r2SCAN+D3(BJ) predicts that the neutral Ar interstitial in WTiMo₂S₈ (P6̄m2, hexagonal) (36-atom supercell, elemental reference states) has an energy of formation of 1.97 eV.